Computed values

Task: estimate the PBE0-D3(BJ)//ωB97X-D3(BJ) result for the ionizing collision of an electron with a free MoO$_{2}$Br molecule producing MoO$_{2}$ + Br⁺ + 2e (remark: not checked against measurements).
Answer: thermochemical threshold energy at 0 K 15.67 eV

Task: estimate the r²SCAN-D4//ωB97X-D3(BJ) result for F⁻ production by DEA to gas-phase CoF(CO)$_{2}$ with Co(CO)$_{2}$ as the neutral fragment (remark: not checked against measurements; the double hybrid and the other functionals disagree).
Answer: thermochemical threshold energy at 0 K 1.42 eV

Q: What does PBE0-D3(BJ)//ωB97X-D3(BJ) give for the gas-phase dissociative ionization e⁻ + Mo(SiMe3)F5 → Mo(SiMe3)F4 + F⁺ + 2 e⁻ (remark: not checked against measurements; the neutral has a lower form)?
A: The thermochemical threshold energy at 0 K is 20.99 eV.

Task: estimate the r²SCAN-D4//ωB97X-D3(BJ) result for the reaction (COF)$_{2}$(g) + e⁻ → OCFCO⁻(g, weakly bound fragment complex) + F(g) (parent molecule: oxalyl fluoride) (remark: not checked against measurements).
Answer: thermochemical threshold energy at 0 K 2.98 eV

Q: What does B2GP-PLYP-D3(BJ)//ωB97X-D3(BJ) give for the gas-phase dissociative ionization e⁻ + ZnEt2(AsH3) → ZnEt(AsH3)⁺ + C2H5 + 2 e⁻ (remark: not checked against measurements)?
A: The thermochemical threshold energy at 0 K is 8.13 eV.

Task: estimate the CCSD(T)//ωB97X-D3(BJ) result for the gas-phase dissociative electron attachment e⁻ + EtC≡CEt → CH3CH2CCCH2CH2⁻ + H (parent molecule: 3-hexyne) (remark: not checked against measurements).
Answer: thermochemical threshold energy at 0 K 4.14 eV

Task: estimate the PBE0-D3(BJ)//ωB97X-D3(BJ) result for electron ionization of gaseous W(CO)$_{2}$(PH$_{3}$) with neutral loss of W(CO)(PH$_{3}$) to leave CO⁺ and 2 free electrons (remark: not checked against measurements).
Answer: thermochemical threshold energy at 0 K 16.91 eV

Task: estimate the B2GP-PLYP-D3(BJ)//ωB97X-D3(BJ) result for the gas-phase dissociative electron attachment e⁻ + Zn(SMe) → Zn + SMe⁻ (remark: not checked against measurements).
Answer: thermochemical threshold energy at 0 K -0.79 eV

Q: What does CCSD(T)//ωB97X-D3(BJ) give for the gas-phase dissociative electron attachment e⁻ + GaOBr → GaO + Br⁻ (remark: not checked against measurements)?
A: The thermochemical threshold energy at 0 K is -0.07 eV.

Q: What does B2GP-PLYP-D3(BJ)//ωB97X-D3(BJ) give for the HfCl$_{4}$⁻ + H$_{2}$O channel of dissociative attachment to HfCl$_{4}$(OH$_{2}$) in the gas phase (remark: not checked against measurements)?
A: The thermochemical threshold energy at 0 K is -0.43 eV.

Task: estimate the PBE0-D3(BJ)//ωB97X-D3(BJ) result for H⁻ production by DEA to gas-phase CF$_{3}$CH$_{2}$CHF$_{2}$ with CHF$_{2}$CHCF$_{3}$ as the neutral fragment (parent molecule: 1,1,1,3,3-pentafluoropropane) (remark: not checked against measurements).
Answer: thermochemical threshold energy at 0 K 3.69 eV

Task: estimate the r²SCAN-D4//ωB97X-D3(BJ) result for the gas-phase dissociative ionization e⁻ + AlCl3(C2H4) → AlCl3 + C2H4⁺ + 2 e⁻ (remark: not checked against measurements).
Answer: thermochemical threshold energy at 0 K 10.75 eV

Q: What does r²SCAN-D4//ωB97X-D3(BJ) give for the gas-phase ion-pair formation e⁻ + SnOBr2 → SnOBr⁺ (rearranged) + Br⁻ + e⁻ (remark: not checked against measurements)?
A: The thermochemical threshold energy at 0 K is 7.55 eV.

Task: estimate the ωB97M-V//ωB97X-D3(BJ) result for the gas-phase dissociative electron attachment e⁻ + AlH2(SiMe3) → AlH(SiMe3)⁻ + H (remark: not checked against measurements).
Answer: thermochemical threshold energy at 0 K 2.24 eV

Q: What does PBE0-D3(BJ)//ωB97X-D3(BJ) give for the gas-phase dissociative ionization e⁻ + Ge(CH2SiMe3)Cl3 → Ge(CH2SiMe3)Cl2⁺ + Cl + 2 e⁻ (remark: not checked against measurements)?
A: The thermochemical threshold energy at 0 K is 11.07 eV.

Task: estimate the ωB97M-V//ωB97X-D3(BJ) result for the gas-phase dissociative ionization e⁻ + Ni(CO)(CNMe) → Ni(CO) + CNMe⁺ + 2 e⁻ (CNMe: methyl isocyanide) (remark: not checked against measurements).
Answer: thermochemical threshold energy at 0 K 13.33 eV

Task: estimate the B2GP-PLYP-D3(BJ)//ωB97X-D3(BJ) result for the gas-phase dissociative ionization e⁻ + Zn(SMe) → Zn⁺ + SMe + 2 e⁻ (remark: not checked against measurements).
Answer: thermochemical threshold energy at 0 K 10.22 eV

Q: What does ωB97M-V//ωB97X-D3(BJ) give for the gas-phase dissociative ionization e⁻ + SnMe3(vinyl) → SnMe3 + C2H3⁺ + 2 e⁻ (remark: not checked against measurements)?
A: The thermochemical threshold energy at 0 K is 11.77 eV.

Task: estimate the r²SCAN-D4//ωB97X-D3(BJ) result for the gas-phase DEA reaction TaHCl$_{4}$ + e⁻ → TaHCl$_{3}$⁻ + Cl (remark: not checked against measurements).
Answer: thermochemical threshold energy at 0 K 2.55 eV

Task: estimate the B2GP-PLYP-D3(BJ)//ωB97X-D3(BJ) result for the gas-phase dissociative ionization e⁻ + Y(vinyl)Cl2 → YCl2 + C2H3⁺ + 2 e⁻ (remark: not checked against measurements).
Answer: thermochemical threshold energy at 0 K 12.04 eV

Task: estimate the r²SCAN-D4//ωB97X-D3(BJ) result for BO⁺ formation from gas-phase BO$_{2}$ (e⁻ + BO$_{2}$ → BO⁺ + O + 2e⁻) (remark: not checked against measurements).
Answer: thermochemical threshold energy at 0 K 19.07 eV

Task: estimate the CCSD(T)//ωB97X-D3(BJ) result for SiBrI⁺ formation from gas-phase SiBr$_{2}$I (e⁻ + SiBr$_{2}$I → SiBrI⁺ + Br + 2e⁻) (remark: not checked against measurements).
Answer: thermochemical threshold energy at 0 K 11.10 eV

Q: What does PBE0-D3(BJ)//ωB97X-D3(BJ) give for the gas-phase dissociative ionization e⁻ + SiMe2(nBu) → SiMe2⁺ + nBu + 2 e⁻ (remark: not checked against measurements)?
A: The thermochemical threshold energy at 0 K is 10.23 eV.

Task: estimate the ωB97M-V//ωB97X-D3(BJ) result for ScF⁺ formation from gas-phase ScF$_{2}$ (e⁻ + ScF$_{2}$ → ScF⁺ + F + 2e⁻) (remark: not checked against measurements; unsure, as CCSD(T) disagrees).
Answer: thermochemical threshold energy at 0 K 12.83 eV